gaseous BeF2 (name: beryllium difluoride) was studied in CCSD(T)//ωB97X-D3(BJ) (remark: not checked against measurements; the ion is at best metastable), where its electron affinity (adiabatic) equals -0.13 eV and its vertical photodetachment energy of the anion equals 0.52 eV. the NH2-covered Mo/N-terminated β-Mo2N(001) surface (surface cell area 1.08 nm²) was studied in optB88-vdW//rev-vdW-DF2 (remark: not checked against measurements), where its average formation energy per adsorbed species at 0.9 per square nanometre, relative to NH3 and H2 in the gas phase equals -1.09 eV, its average formation energy per adsorbed species at 3.7 per square nanometre, relative to NH3 and H2 in the gas phase equals -1.12 eV, its average formation energy per adsorbed species at 5.6 per square nanometre, relative to NH3 and H2 in the gas phase equals -1.11 eV, its average formation energy per adsorbed species at 6.5 per square nanometre, relative to NH3 and H2 in the gas phase equals -1.07 eV, its average formation energy per adsorbed species at 7.4 per square nanometre, relative to NH3 and H2 in the gas phase equals -1.05 eV and its average formation energy per adsorbed species at 9.3 per square nanometre, relative to NH3 and H2 in the gas phase equals -0.93 eV. Vanadium on a lattice site in diamond (C) (chemical potentials referenced to the elemental phases) was studied in rev-vdW-DF2 with HSE06 band edges (remark: not converged with the cell's size; not checked against measurements), where its ΔHf (EF = E_VBM + Eg/2) equals 8.91 eV and its energetically most favorable charge state, Fermi level halfway between VBM and CBM equals 0.00 e. the RuBr(CO)3⁻ + CO⁺ ion-pair channel of gas-phase RuBr(CO)4 under electron impact was studied in PBE0-D3(BJ)//ωB97X-D3(BJ) (remark: not checked against measurements), where its thermochemical threshold Eth(0 K) equals 12.36 eV. An ordered monolayer of the amine C8H19N (R-NH2 → RNH2*, R = octyl) on unmodified tungsten (110) (molecular coverage 4.72 nm⁻², 1 per periodic cell) was studied in optB88-vdW on rev-vdW-DF2 geometries (remark: not checked against measurements; noisy by about 0.05 eV), where its work function of the unfunctionalized surface equals 5.07 eV. Within rev-vdW-DF2//r2SCAN+rVV10, the etch step F2(g) → F (on a further Ge) + F (on its neighbour Si and the site's own Ge), with the surface's Si-Ge (the named bond) parted (the first reaction of F2 near the Ge-Si back bond of (*Si)2(*SiF)GeF) on Si0.5Ge0.5(100)-(2×1) with one F per dimer atom (at a site where one Si atom starts bonded to Si at 2.35, Ge at 2.39, Ge at 2.40, Ge at 2.40 Å, 1.22 nm² cell) (remark: not checked against measurements; one random arrangement of the alloy) is found to have an adsorption energy before reaction (negative if bound) of -0.19 eV and a reaction energy from the separated reactants to the product of -4.86 eV. Within transition-state theory on r2SCAN+rVV10, the reaction Si-H + HCl → Si-Cl + H2 of one molecule with one Si-H bond in amorphous SiCN:H with a hydrogen content of 39 at.% (simulation cell Si36N22C28H54) (for a representative 1.49 Å bond between the Si under attack (bound to 1 H, 2 N, 1 C) and the leaving-group H (bound to 1 Si)) (remark: not checked against measurements; the glass is a bond-switching model; may be several orders of magnitude too high; no tunnelling or back reaction) is found to have a log10 rate coefficient (s⁻¹, molecule already at the bond, 25 °C) of -12.9 and a log10 per-bond rate (s⁻¹, equilibrated with 1 bar of gas, 25 °C) of -15.7. Within PBE0-D3(BJ)//ωB97X-D3(BJ), the gas-phase dissociative ionization e⁻ + CuCp(C2H4) → CuCp + C2H4⁺ + 2 e⁻ (remark: not checked against measurements) is found to have a thermochemical threshold Eth(0 K) of 12.04 eV. Within r2SCAN, a boron–vacancy defect pair (B_C–Va_C) in 3C-SiC (ground-state configuration in each charge state) (remark: not checked against measurements) is found to have a lowest of the three principal elastic dipole components, charge +1, Fermi level pinned to the VBM (positive = lattice dilation) of 3.7 eV, an intermediate principal value of the force dipole tensor (elastic dipole, positive for dilation of the crystal) in the +1 charge state, EF at the valence band top of 6.5 eV and a largest elastic dipole eigenvalue at charge +1, Fermi energy at the valence-band maximum (positive if the lattice expands) of 8.4 eV. Within B2GP-PLYP-D3(BJ)//ωB97X-D3(BJ), the dissociative (e,2e) reaction of gas-phase PbS yielding Pb⁺ and atomic S (remark: not checked against measurements) is found to have a thermochemical threshold Eth(0 K) of 10.82 eV. gaseous ReCl4⁻ (quintet, anion of: rhenium tetrachloride) was studied in ωB97X-D3(BJ), where its energy of zero-point vibrations equals 0.120 eV, its harmonic frequency of the softest vibrational mode equals 16 1/cm and its harmonic wavenumber of the highest-frequency mode equals 356 1/cm. tetragonal (P42/nmc) Hf0.5Zr0.5O2 with La on 12.5% of the cation sites and compensating vacancies on 3.12% of the O sites (clamped to the polar phase's (111) plane at -2% biaxial strain, in its own lowest orientation, one quasi-random Hf14Zr14La4O62 cell) was studied in LDA (remark: not checked against measurements; the tetragonal cell is distorted, and is tetragonal only on average), where its shortest cell edge in the pseudocubic setting equals 5.097 Å, its bpc (apc ≤ bpc ≤ cpc) equals 5.106 Å and its largest of the three pseudocubic cell lengths equals 5.107 Å. a substrate-free HfO2 film with a thickness of 2 cation layers, cut parallel to the (010) plane of the polar Pca21 crystal (polarization axis c, lattice free to relax in plane, areas based on the as-cleaved geometry, adsorbate-free) was studied in r2SCAN on r2SCAN+rVV10 geometries (remark: not checked against measurements), where its energy of the uncleaved crystal above the bulk monoclinic phase (space group P21/c) equals 61.7 meV per cation. A Cl atom (in Cl4Ta; bonded to Ta) of the adsorbed product of the step TaCl5 → TaCl4* + Cl* on Ir(111) (clean surface) (at a coverage of 0.98/nm²) was studied in r2SCAN ΔSCF on r2SCAN+rVV10 geometries (remark: its lab check passed, but had no case like this; the product may have lower forms), where its chlorine 2p3/2 electron binding energy below the Fermi level after calibration against a single experimental peak equals 198.47 eV. A Ga atom (bonded to 5 O; 3.33 Å from the defect) at interstitial H (charge -1; as H on metal; nearest metals Zn at 1.8 Å, In at 1.8 Å, In at 2.8 Å, Ga at 2.9 Å and In at 3.0 Å) in In-Ga-Zn oxide (amorphous, 4:1:1 metal atomic ratio) was studied in LAK on r2SCAN geometries (remark: such values missed their lab check; a learned potential made the glass; usually not the lowest form at this charge), where its ⁷¹Ga quadrupole coupling constant (C_Q) equals 8.2 MHz. Within DD-PBE0 on HSE06 geometries, platinum in an interstitial position (Pt_i) in Si (charge +1, spin 1/2, about C2h symmetry, nucleus: Si with 4 Si at 2.32 to 2.36 Å, 2.32 Å from the atom with the most spin, mean of 2 alike) (remark: probably depends on the cell's size) is found to have a Voronoi atomic spin population ρ of 0.008 electrons. Within harmonic transition-state theory on r2SCAN+rVV10//rev-vdW-DF2, SiH3F* dissociation to SiH2F* + H* over the Ru/Si-terminated CsCl-type RuSi(110) slab (remark: the same calculation in rev-vdW-DF2 missed its lab check on barriers; it probably has a faster way to split) is found to have a log10 of the rate constant of the forward reaction in s⁻¹ at 200 °C of 9.0, a log10 of the rate constant of the forward reaction in s⁻¹ at 300 °C of 9.8, a log10 of the rate constant of the forward reaction in s⁻¹ at 400 °C of 10.4, a log10 kb (s⁻¹ per site, unit coverages) at 300 °C of 9.9 and a log10 of the fraction of gas-phase collisions with the surface that lead to reaction at 300 °C of 0.0. Within transition-state theory on HSE06-D3(BJ)//r2SCAN+rVV10, the reaction N-H* + Ta(NtBu)(NMe2)3 → N-Ta(NtBu)(NMe2)2* + HNMe2 (Ta(NtBu)(NMe2)3 = (tert-butylimido)tris(dimethylamido)tantalum) on amorphous Si3N4 with surface densities of 4.3 NH2 and 4.3 NH per nm² (in-plane cell area 1.16 nm², pressure of the gas 10 Pa) (remark: r2SCAN+rVV10 missed its lab check on sticking probabilities; crowded by its periodic images; its edge-sharing tetrahedra may be unusually reactive; one patch of a glass that a learned potential made; the slab has a lower form) is found to have a log10(r_net / s⁻¹) per site at 150 °C, competing reactions neglected of 3.9, a log10(r_net / s⁻¹) per site at 250 °C, competing reactions neglected of 2.8, a log10(r_net / s⁻¹) per site at 350 °C, competing reactions neglected of 1.6 and a log10(r_net / s⁻¹) per site at 450 °C, competing reactions neglected of 0.8. the first intermediate in the aqueous cleavage of the Si-O bond of Si(OH)3-OSn(OH)3 (a cluster model of a silicate of Sn) by water (helped by H3PO4) (3 further explicit waters, etchant at 1 mol/L, associative path; at this point: adduct) was studied in B3LYP-D4/C-PCM, where its distance between the central Si and the leaving O equals 1.645 Å. gaseous Mg(OH)2⁺ (doublet, cation of: dihydroxomagnesium) was studied in ωB97X-D3(BJ), where its Mg Hirshfeld charge equals 1.14 e, its Hirshfeld partial charge of each hydroxide ligand equals -0.07 e, its Hirshfeld spin on Mg equals 0.00 and its integrated spin density per hydroxyl ligand (Hirshfeld partitioning) equals 0.50. Within B2GP-PLYP-D3(BJ)//ωB97X-D3(BJ), the gas-phase ion-pair formation e⁻ + c-C3F6 → C3F5⁺ (SMILES F[C]1C(F)(F)C1(F)F) (rearranged) + F⁻ + e⁻ (parent molecule: hexafluorocyclopropane) (remark: not checked against measurements) is found to have a thermochemical threshold Eth(0 K) of 8.04 eV. A phosphorus-for-silicon substitution (P_Si) in C54-TiSi2 was studied in PBEsol (remark: not checked against measurements), where its defect relaxation volume equals -1.8 Å^3, its formation energy sensitivity to equibiaxial tensile strain in the (001) plane, ∂E_form/∂ε equals 19 meV/% and its dE_f/dε (uniaxial stress ∥ [100], tensile ε > 0) equals 8 meV/%. the dissociation of adsorbed CH2CO into adsorbed CH2C and O on Mo(321) was studied in harmonic transition-state theory on r2SCAN+rVV10//rev-vdW-DF2 (remark: the same calculation in rev-vdW-DF2 missed its lab check on barriers), where its log10 of the rate constant of the forward reaction in s⁻¹ at 200 °C equals 9.5, its log10 of the rate constant of the forward reaction in s⁻¹ at 300 °C equals 10.2, its log10 of the rate constant of the forward reaction in s⁻¹ at 400 °C equals 10.6, its log10 kb (s⁻¹ per site, unit coverages) at 300 °C equals -5.5 and its log10 of the fraction of gas-phase collisions with the surface that lead to reaction at 300 °C equals 0.0. Within B3LYP-D4/C-PCM with 12 explicit outer waters, [MoO2(C2O4)2]²⁻(aq) (octahedral, singlet, ligand bound by 4 carboxyl O; ligand, in any protonation state: oxalate) is found to have a mean Mo–O_carboxyl distance of 2.120 Å, a Mo–oxo bond length (avg.) of 1.700 Å, a number of H-bonds donated by the solute to the outer waters of 0.00 and a number of hydrogen bonds accepted from outer-sphere water molecules of 9.